Computed values

PBE0-D3(BJ)//ωB97X-D3(BJ) predicts that the product complex for the gas-phase ligand-exchange reaction HfCl4 + Al(CH3)3 → Hf(CH3)Cl3 + Al(CH3)2Cl (multiplicity: singlet) (remark: not checked against measurements) has a H − H(separated reactants) at 298 K of -78.6 kJ mol⁻¹. ωB97M-V//ωB97X-D3(BJ) predicts that the intermediate complex on the reactant side of the transition state for the gas-phase insertion IrF6 + SiCl2 → Ir(SiCl2F)F5 (2S + 1 = 4) (remark: not checked against measurements; strong spin-orbit coupling is left out) has a H − H(separated reactants) at 298 K of -230.8 kJ mol⁻¹. PBE0-D3(BJ)//ωB97X-D3(BJ) gives the WO2Cl2···BH3 reactant complex on the gas-phase addition pathway to WH(O)(BH2O)Cl2 (multiplicity: singlet) (remark: not checked against measurements) a H − H(separated reactants) at 298 K of -42.7 kJ mol⁻¹. PW6B95-D3(BJ)//ωB97X-D3(BJ) gives the product complex for the gas-phase abstraction reaction WCl5 + SiCl3 → WCl4 + SiCl4 (in the S = 1 spin state) (remark: not checked against measurements; strong spin-orbit coupling is left out) a H − H(separated reactants) at 298 K of -203.3 kJ mol⁻¹. PW6B95-D3(BJ)//ωB97X-D3(BJ) gives the reactant complex of the gas-phase ligand exchange WOCl4 + Al(N(CH3)2)3 → WO(N(CH3)2)Cl3 + Al(N(CH3)2)2Cl (multiplicity: singlet) (remark: not checked against measurements) a H − H(separated reactants) at 298 K of -115.7 kJ mol⁻¹. r2SCAN-D4//ωB97X-D3(BJ) gives the reactant complex of the gas-phase ligand exchange MoOF4 + SiH3N(CH3)2 → MoO(N(CH3)2)F3 + SiH3F (multiplicity: singlet) (remark: not checked against measurements) a H − H(separated reactants) at 298 K of -78.8 kJ mol⁻¹. PBE0-D3(BJ)//ωB97X-D3(BJ) gives the product complex of the gas-phase ligand exchange TiF4 + SiH(CH3)3 → TiHF3 + SiF(CH3)3 (singlet) (remark: not checked against measurements) a H − H(separated reactants) at 298 K of 14.5 kJ mol⁻¹. PW6B95-D3(BJ)//ωB97X-D3(BJ) predicts that the reactant complex of the gas-phase abstraction Ir(EtCp)(cod) + OH → Ir(cyclo[CH2CH2CHCHCH2CHCHCH])(EtCp) + H2O (doublet; cod: 1,5-cyclooctadiene) (remark: not checked against measurements) has a H − H(separated reactants) at 298 K of -62.0 kJ mol⁻¹. PBE0-D3(BJ)//ωB97X-D3(BJ) predicts that the pre-reaction complex of the gas-phase ligand exchange WOF4 + AlH(CH3)2 → WH(O)F3 + Al(CH3)2F (multiplicity: singlet) (remark: not checked against measurements) has a H − H(separated reactants) at 298 K of -102.1 kJ mol⁻¹. PBE0-D3(BJ)//ωB97X-D3(BJ) gives the reactant complex of the gas-phase reaction Ru(C2H5)Cp(CO)2 + Si(OH)(CH3)(OSiH3)2 → Ru(OSi(CH3)(OSiH3)2)Cp(CO)2 + C2H6 (singlet; second reactant: a molecular model of a silanol beside a methyl; surface modeled: a low-k organosilicate) (remark: not checked against measurements) a H − H(separated reactants) at 298 K of -28.6 kJ mol⁻¹. PBE0-D3(BJ)//ωB97X-D3(BJ) predicts that the reactant complex of the gas-phase reaction Hf(CH3O)3Cp + SiH(NH2)3 → HfH(CH3O)2Cp + Si(NH2)3(OCH3) (singlet; second reactant: a molecular model of a hydride on nitride; surface modeled: silicon nitride) (remark: not checked against measurements) has a H − H(separated reactants) at 298 K of -39.8 kJ mol⁻¹. PBE0-D3(BJ)//ωB97X-D3(BJ) gives the reactant complex of the gas-phase oxygen transfer RhCl(CO)2 + N2O → RhOCl(CO)2 + N2 (singlet) (remark: not checked against measurements) a H − H(separated reactants) at 298 K of -61.4 kJ mol⁻¹. PBE0-D3(BJ)//ωB97X-D3(BJ) predicts that the product complex of the gas-phase abstraction Ir(MeCp)(chd) + O → Ir(cyclo[C(CH2)CHCHCHCH])(chd) + OH (triplet; chd: 1,3-cyclohexadiene) (remark: not checked against measurements) has a H − H(separated reactants) at 298 K of -140.1 kJ mol⁻¹. ωB97M-V//ωB97X-D3(BJ) predicts that the product complex for the gas-phase ligand-exchange reaction WOCl4 + AlH(CH3)2 → WH(O)Cl3 + Al(CH3)2Cl (multiplicity: singlet) (remark: not checked against measurements) has a H − H(separated reactants) at 298 K of -173.4 kJ mol⁻¹. PW6B95-D3(BJ)//ωB97X-D3(BJ) gives the reactant complex of the gas-phase protolysis MoH2Cp2 + CH3OH → MoH(CH3O)Cp2 + H2 (multiplicity: singlet) (remark: not checked against measurements) a H − H(separated reactants) at 298 K of -27.1 kJ mol⁻¹. ωB97M-V//ωB97X-D3(BJ) predicts that the reactant-complex minimum on the gas-phase potential energy surface for the oxidative addition Ni(CO)3 + NH3 → NiH(NH2)(CO)3 (multiplicity: singlet) (remark: not checked against measurements) has a H − H(separated reactants) at 298 K of -51.7 kJ mol⁻¹.